When the reaction N-H* + MoCp2H2 → N-MoH2(C5H5)* + CpH (MoCp2H2 = bis(cyclopentadienyl)dihydridomolybdenum) at a full inhibitor layer of acetic acid (bound by AcOH + NH2* → C2H3O2* + NH3; 4.3 per nm²) on a-Si3N4 surface bearing 4.3 NH2 groups and 4.3 NH groups per nm² (A = 1.16 nm² per cell) is calculated with rev-vdW-DF2//r²SCAN+rVV10 (remark: not checked against measurements; from a constrained structure, not a true saddle; its edge-sharing tetrahedra may be unusually reactive; one patch of a glass that a learned potential made; the slab has a lower form), the transition-state energy relative to the separated reactants is 2.60 eV, the ΔE‡ (from the adsorbed state) is 3.35 eV and the increase in TS energy caused by the inhibitor, relative to the uninhibited surface, each at its best site is 1.24 eV. When the reaction Ru(tmm)(CO)3 → Ru(CO)3* + tmm* (Ru(tmm)(CO)3 = tricarbonyl(trimethylenemethane)ruthenium) at a full inhibitor layer of p-toluidine (bound by toluidine → C7H8N* + ½ H2; 4.0 per nm²), less one molecule per cell, on bare Cu(111) (1.48 nm² cell) is calculated with r²SCAN+rVV10 (remark: not checked against measurements; from a constrained structure, not a true saddle; the inhibitors move aside, over an unknown barrier; the top may be a constrained point on the way into the layer), the transition-state energy relative to the separated reactants is 0.08 eV, the ΔE‡ (from the adsorbed state) is 0.71 eV and the increase in TS energy caused by the inhibitor, relative to the uninhibited surface, each at its best site is 0.61 eV. When the reaction [C4H9S]* + LaCp3 → C5H5* + [C4H9S]La(C5H5)2 (LaCp3 = tris(cyclopentadienyl)lanthanum) at a full inhibitor layer of butanethiol (bound by BuSH → C4H9S* + ½ H2; 6.1 per nm²) on bare (110) face of tungsten (A = 1.48 nm² per cell) is calculated with optB88-vdW//r²SCAN+rVV10 (remark: not checked against measurements; an inhibitor lifts off the surface, over an unknown barrier; from a constrained structure, not a true saddle), the transition-state energy relative to the separated reactants is 7.29 eV and the ΔE‡ (from the adsorbed state) is 8.11 eV. We ran optB88-vdW//r²SCAN+rVV10 on the reaction O-H* + SiCl4 → O-SiCl3* + HCl on a-Al2O3 (7.2 OH/nm²) (A = 1.11 nm² per cell) (remark: r2SCAN+rVV10 missed its lab check on barriers; a lower path may exist; an adduct forms first, over the path's highest saddle; one patch of a glass that a learned potential made; other bonds change too; the slab has a lower form) and found that its transition-state energy (relative to the separated reactants, after an earlier step) is -0.70 eV. We ran rev-vdW-DF2//r²SCAN+rVV10 on the reaction N-H* + RuO4 → N-RuO3(OH)* (with one of the surface's N pulled off it and onto the Ru in the product's settled form) on aminated m-HfO2(001) slab carrying bridge-bonded NH2 (3.8 nm⁻²) and bridge-bonded OH (3.8 nm⁻²) (A = 1.06 nm² per cell) (remark: r2SCAN+rVV10 missed its lab check on barriers; the slab has a lower form) and found that its transition-state energy relative to the separated reactants is 0.91 eV. We ran HSE06-D3(BJ)//r²SCAN+rVV10 on the reaction O-H* + AlHMe2 → O-AlHMe* + CH4 (AlHMe2 = hydridodimethylaluminium) at a full inhibitor layer of (dimethylamino)trimethylsilane (bound by SiMe3(NMe2) + H* → SiC3H9* + C2H7N; 2.8 per nm²) on a-SiO2 (4.1 OH/nm²) (A = 1.45 nm² per cell) (remark: not checked against measurements; one patch of a glass that a learned potential made; the slab has a lower form) and found that its transition-state energy relative to the separated reactants is 0.20 eV, its ΔE‡ (from the adsorbed state) is 0.91 eV, its increase in TS energy caused by the inhibitor, relative to the uninhibited surface, each at its best site is 1.16 eV, its ΔE, separated reactants → adsorbed products is -1.80 eV and its overall reaction energy, separated reactants to separated products is -1.97 eV. When the reaction [C8H18O3P]* + Ru(tmm)(CO)3 → [C8H18O3P]Ru(tmm)(CO)2* + CO (Ru(tmm)(CO)3 = tricarbonyl(trimethylenemethane)ruthenium) at a full inhibitor layer of octylphosphonic acid (bound by OctPO3H2 → PC8H18O3* + ½ H2; 5.0 per nm²) on pristine (100) surface of TiN (A = 1.78 nm² per cell) is calculated with rev-vdW-DF2//r²SCAN+rVV10 (remark: not checked against measurements; from a constrained structure, not a true saddle), the transition-state energy relative to the separated reactants is 4.35 eV and the ΔE‡ (from the adsorbed state) is 4.65 eV. We ran r²SCAN+rVV10 on the reaction MoCl5 → MoCl4* + Cl* at a full inhibitor layer of (dimethylamino)trimethylsilane (bound by SiMe3(NMe2) → SiC5H14N* + ½ H2; 2.2 per nm²) on bare Ru(10-10) (0.92 nm² cell) (remark: not checked against measurements; r2SCAN+rVV10's magnetism here may be an artefact) and found that its transition-state energy relative to the separated reactants is -5.17 eV, its ΔE‡ (from the adsorbed state) is 0.37 eV, its increase in TS energy caused by the inhibitor, relative to the uninhibited surface, each at its best site is 1.96 eV and its ΔE, separated reactants → adsorbed products is -5.20 eV. When the reaction Ru(EtCp)2 → C14H17Ru* + H* (by C-H scission; Ru(EtCp)2 = bis(ethylcyclopentadienyl)ruthenium) at a full inhibitor layer of butylphosphonic acid (bound by BuPO3H2 + OH* → PC4H10O3* + H2O; 3.8 per nm²), less one molecule per cell, on disordered RuO2 layer on Ru(0001), with 3.8 OH per nm² (a model of ruthenium's native oxide) (1.57 nm² cell) is calculated with r²SCAN+rVV10 (remark: not checked against measurements; a higher saddle may lie on the way; an unconfirmed saddle; its electronic state is in doubt; one patch of a glass that a learned potential made; the reference layer relaxed to a lower form), the transition-state energy relative to the separated reactants is 1.16 eV and the increase in TS energy caused by the inhibitor, relative to the uninhibited surface, each at its best site is 1.59 eV. When the reaction O-H* + HfCp(NMe2)3 → O-Hf(NMe2)3* + CpH (HfCp(NMe2)3 = (cyclopentadienyl)tris(dimethylamido)hafnium) on wurtzite CoO(0001) with 5.7 bridging OH per nm² (a model of native cobalt oxide) (A = 1.40 nm² per cell) is calculated with rev-vdW-DF2//r²SCAN+rVV10 (remark: r2SCAN+rVV10 missed its lab check on barriers; a higher saddle may lie on the way; a lower path may exist; this method nearly closes the oxide's gap), the transition-state energy relative to the separated reactants is -0.46 eV. When the reaction O-H* + Ru(EtCp)2 → O-Ru(EtCp)* + EtCpH (Ru(EtCp)2 = bis(ethylcyclopentadienyl)ruthenium) at a full inhibitor layer of (dimethylamino)trimethylsilane (bound by SiMe3(NMe2) + H* → SiC3H9* + C2H7N; 2.5 per nm²), less one molecule per cell, on a-Si2N2O surface with 1.7 NH2 nm⁻², 3.4 OH nm⁻² and 3.4 NH nm⁻² (A = 1.18 nm² per cell) is calculated with optB88-vdW//r²SCAN+rVV10 (remark: not checked against measurements; its edge-sharing tetrahedra may be unusually reactive; one patch of a glass that a learned potential made; the slab has a lower form), the transition-state energy relative to the separated reactants is 1.58 eV, the ΔE‡ (from the adsorbed state) is 2.56 eV, the increase in TS energy caused by the inhibitor, relative to the uninhibited surface, each at its best site is 0.74 eV, the ΔE, separated reactants → adsorbed products is 1.03 eV and the overall reaction energy, separated reactants to separated products is 1.80 eV. We ran r²SCAN+rVV10 on the reaction Hf(NMe2)4 → C8H23HfN4* + H* (by C-H scission; Hf(NMe2)4 = tetrakis(dimethylamido)hafnium) at a full inhibitor layer of aniline (bound by aniline → C6H6N* + H*; 2.7 per nm²), less one molecule per cell, on bare NiSi(010), in the setting Pnma, whose b is the shortest axis (1.13 nm² cell) (remark: not checked against measurements; an unconfirmed saddle; the slab has a lower form) and found that its transition-state energy relative to the separated reactants is -0.03 eV, its ΔE‡ (from the adsorbed state) is 1.13 eV and its increase in TS energy caused by the inhibitor, relative to the uninhibited surface, each at its best site is 2.40 eV. When the reaction MoCl5 → MoCl3* + Cl* + Cl* (in which further bonds part too) on ZnO(0001) (wurtzite, hydroxylated, bridging OH 5.6/nm²) (A = 1.08 nm² per cell) is calculated with HSE06-D3(BJ)//r²SCAN+rVV10 (remark: r2SCAN+rVV10 missed its lab check on barriers; a lower path may exist; other bonds change too; the polar slab has an unscreened field), the transition-state energy relative to the separated reactants is -4.70 eV. When the reaction MoCl5 → MoCl4* + Cl* at a full inhibitor layer of (dimethylamino)trimethylsilane (bound by SiMe3(NMe2) → SiC5H14N* + ½ H2; 1.9 per nm²), less one molecule per cell, on bare (111) face of iridium (A = 1.59 nm² per cell) is calculated with optB88-vdW//r²SCAN+rVV10 (remark: not checked against measurements), the transition-state energy relative to the separated reactants is -3.41 eV, the ΔE‡ (from the adsorbed state) is 0.26 eV, the increase in TS energy caused by the inhibitor, relative to the uninhibited surface, each at its best site is -0.22 eV and the ΔE, separated reactants → adsorbed products is -3.73 eV. When the reaction MoF6 → MoF5* + F* on Mo(110)-(2×1)-O (0.5 ML, threefold hollow sites) (A = 1.12 nm² per cell) is calculated with r²SCAN+rVV10 (remark: this method missed its lab check on barriers; from a constrained structure, not a true saddle; its electronic state is in doubt), the transition-state energy relative to the separated reactants is -1.64 eV. We ran rev-vdW-DF2//r²SCAN+rVV10 on the reaction Ru(dmpd)2 → C14H21Ru* + H* (by C-H scission; Ru(dmpd)2 = bis(2,4-dimethylpentadienyl)ruthenium) on bare (111) face of platinum (A = 1.07 nm² per cell) (remark: r2SCAN+rVV10 missed its lab check on barriers; a higher saddle may lie on the way; its electronic state is in doubt) and found that its transition-state energy relative to the separated reactants is -1.13 eV. We ran HSE06-D3(BJ)//r²SCAN+rVV10 on the reaction Ge-H* + MoF6 → Ge-MoF5* + HF on Si0.5Ge0.5(100)-(2×1), with one H on each dimer atom (1.22 nm² cell) (remark: r2SCAN+rVV10 missed its lab check on barriers; a higher saddle may lie on the way; one random arrangement of the alloy; the path was followed in a higher electronic state) and found that its transition-state energy relative to the separated reactants is 0.84 eV.